{"formula": "In5ScSr4", "sg": "No. 123", "xc": "DFT-r2SCAN", "4d-projected local density of states at the Fermi level per eV per strontium atom": 0.36, "3d-projected local density of states at the Fermi level per eV per scandium atom": 1.00, "5s-projected local density of states at the Fermi level per eV per indium atom": 0.048, "5p-projected local density of states at the Fermi level per eV per indium atom": 0.47}
{"formula": "Zr2MgC", "sg": "No. 166", "xc": "DFT-r2SCAN", "4d-projected local density of states at the Fermi level per eV per zirconium atom": 0.49, "2p-projected local density of states at the Fermi level per eV per carbon atom": 0.079}
{"formula": "NiFe3", "sg": "No. 139", "xc": "DFT-r2SCAN", "3d-projected local density of states at the Fermi level per eV per iron atom": 0.41, "3d-projected local density of states at the Fermi level per eV per nickel atom": 0.37}
{"formula": "YbOs2Si2", "sg": "I4/mmm", "xc": "DFT-r2SCAN", "5d-projected local density of states at the Fermi level per eV per ytterbium atom": 0.51, "4f-projected local density of states at the Fermi level per eV per ytterbium atom": 2.66, "5d-projected local density of states at the Fermi level per eV per osmium atom": 0.90, "3p-projected local density of states at the Fermi level per eV per silicon atom": 0.15}
{"formula": "Pr3PtI3", "sg": "I4132", "xc": "r2SCAN+rVV10", "5d-projected local density of states at the Fermi level per eV per praseodymium atom": 1.01, "5d-projected local density of states at the Fermi level per eV per platinum atom": 0.097, "5p-projected local density of states at the Fermi level per eV per iodine atom": 0.040}
{"formula": "GaPd2Te", "sg": "No. 14", "xc": "DFT-r2SCAN", "4d-projected local density of states at the Fermi level per eV per palladium atom": 0.23, "4s-projected local density of states at the Fermi level per eV per gallium atom": 0.10, "4p-projected local density of states at the Fermi level per eV per gallium atom": 0.26, "5s-projected local density of states at the Fermi level per eV per tellurium atom": 0.031, "5p-projected local density of states at the Fermi level per eV per tellurium atom": 0.37}
{"formula": "RhPb2", "sg": "I4/mcm", "xc": "DFT-r2SCAN", "4d-projected local density of states at the Fermi level per eV per rhodium atom": 0.64, "6s-projected local density of states at the Fermi level per eV per lead atom": 0.080, "6p-projected local density of states at the Fermi level per eV per lead atom": 0.30}
{"formula": "BaMg12Au6", "sg": "R-3m", "xc": "DFT-r2SCAN", "5d-projected local density of states at the Fermi level per eV per barium atom": 1.17, "5d-projected local density of states at the Fermi level per eV per gold atom": 0.033}